Calculated properties

LaYO3 in R-3
functional: MACE-MPA-0 (machine-learned potential)
C44: 45.91 GPa
polycrystalline Poisson's ratio ν (Hill average): 0.321
polycrystalline longitudinal elastic wave velocity v_l: 5.663 km/s
speed of sound (shear waves, polycrystal): 2.906 km/s
elastic-constant Debye temperature T_D: 381.8 K

A15 Mo3Al in Pm-3n, In_{Al}, 1-in-8 replacement
functional: DFT (r2SCAN)
lattice parameter along the a axis: 4.965 angstrom
doped-site bond distance d_avg, averaged over the 12 nearest neighbours: 2.824 angstrom
relative change in volume per atom: 1.173 %

Ti2Ni2CuAl5 in P4/mbm
functional: DFT (r2SCAN)
E_form: -0.5 eV atom⁻¹

GdCuO2, (11-20) slab, ~7 Å thick, indexed on the ordered crystal's axes, outermost Gd replaced by Co
functional: DFT (r2SCAN)
maximum local spin moment: 6.925 Bohr magnetons

TaW3Se8 in Imm2
functional: SOGGA
density of electronic states g(E) within roughly 0.4 eV on either side of the Fermi level: 0.293 states/eV per atom

Ag2HgSnSSe3 in Cm, Au_{Hg}, 1-in-4 replacement
functional: hybrid DFT (HSE06)
remark: doubtful: it includes the strain energy of another functional's geometry
substitution energy E_sub: 1.4 eV

TaSn2S6 in C2/m, sheet, 2 layers
functional: DFT (PBEsol)
theoretical bandgap energy: 0.0 eV

CsCrTe2 in R-3m, (11-20) surface, 8.3 Å film
functional: DFT (r2SCAN)
magnetic moment: 0.8 μB per atom

RbNbI4Cl2 in P-1
functional: DFT (PBEsol)
mass per unit volume: 4.501 g/cm^3
avg. NN distance r_NN: 2.687 angstrom
lattice parameter along the a axis: 6.214 angstrom
unit-cell parameter b: 6.922 angstrom
c-axis lattice parameter: 7.069 angstrom
⟨d_NN⟩ for Cl: 2.342 angstrom

Be2Zn3SSe4(010) surface in Cm, 7.6-Å-thick slab
functional: DFT (PBEsol)
ionization potential (IP): 5.9 eV

MgCdIr2Rh2Al2 in P-4m2
functional: DFT (PBEsol)
mixing energy relative to MgIrRhAl and CdIrRhAl in the F-43m structure: 0.500 meV per atom

Cd3Zn3S4Se2 in C2
functional: rev-vdW-DF2
theoretical bandgap energy: 1.1 eV

RuIr5(110) surface in P4/mmm, 7.6-Å-thick slab
functional: DFT (r2SCAN)
workfunction: 5.5 eV

BaPb4TeS4 in Imm2
functional: hybrid DFT (HSE06)
theoretical bandgap energy: 1.1 eV

Ta3VW4(110) surface in P4/mmm, 11.2-Å-thick slab
functional: DFT (PBEsol)
workfunction: 4.8 eV

Ca4PtAu, (001) film, about 11 Å thick (on the ordered crystal's own axes), with Sr for the outermost Ca
functional: DFT (PBEsol)
workfunction: 2.8 eV

Sc5TiIn6(001) surface in Immm, 19.9-Å-thick slab
functional: HISS
workfunction: 3.9 eV

In3Ga2P4Sb in Cm, (010) surface, 8.2 Å film
functional: HISS
ionization potential (IP): 5.8 eV

La4Pt3Ag in Pmm2, Au_{Ag}, 1-in-4 replacement
functional: HSE03
density of electronic states g(E) within roughly 0.4 eV on either side of the Fermi level: 0.693 states/eV per atom

Sb2SSe2 in R-3m, ultrathin sheet, 1 layer thick
functional: r2SCAN+D3(BJ)
CBM depth below vacuum: 4.8 eV

KAg3ZrSe2S2 in Cmm2
functional: MS-PBEl
electron effective mass: 0.30 m_e

V2GaC in P63/mmc, Cr_{V}, 1-in-16 replacement
functional: hybrid DFT (HSE06)
remark: doubtful: it includes the strain energy of another functional's geometry
substitution energy E_sub: 2.1 eV

HfFeRhAl in F-43m
functional: DFT (PBEsol)
theoretical bandgap energy: 0.0 eV

Sn3GeS4Se4, N substituting for S (site 3 of 4) in a sheet, 1 in 12
functional: optPBE-vdW
workfunction: 6.2 eV

ZnAl in P4/nmm, C_{i}[0], Al-rich case, periodic cell with 32 atoms
functional: AM05
remark: doubtful: it includes the strain energy of another functional's geometry
ΔE_f: 1.5 eV

Hf6Sb2As(10-10) surface in P-62m, 19.4-Å-thick slab
functional: DFT (r2SCAN)
theoretical bandgap energy: 0.0 eV

La10Ge3As3 in P31m, H_{i}[0], 48-atom host supercell, chemical potentials taken from the elemental phases
functional: r2SCAN+SOC
remark: doubtful: it includes the strain energy of another functional's geometry
ΔE_f: -1.1 eV

YScCu, (110) slab, ~12 Å thick, indexed on the ordered crystal's axes, outermost Cu replaced by Ag
functional: BLYP
density of electronic states g(E) within roughly 0.2 eV on either side of the Fermi level: 1.333 states/eV per atom

Ni3Ge, (100) film, about 9 Å thick
functional: HISS
density of electronic states g(E) within roughly 0.2 eV on either side of the Fermi level: 0.357 states/eV per atom

Cu2CdGeSe4 in Pmn21
functional: r2SCAN+rVV10
atomic volume: 23 Å³/atom

MnCr2TeO8(100) surface in Cmmm, 9.5-Å-thick slab
functional: r2SCAN+rVV10
remark: not the ground state
density of electronic states g(E) within roughly 0.2 eV on either side of the Fermi level: 0.228 states/eV per atom
spin polarization ratio near the Fermi energy: 100 %
maximum local spin moment: 2.804 Bohr magnetons

Mn2FeAl3(110) surface in P4/mmm, 8.0-Å-thick slab
functional: hybrid DFT (HSE06)
density of electronic states g(E) within roughly 0.2 eV on either side of the Fermi level: 0.264 states/eV per atom
spin polarization ratio near the Fermi energy: 5.21 %
maximum local spin moment: 3.863 Bohr magnetons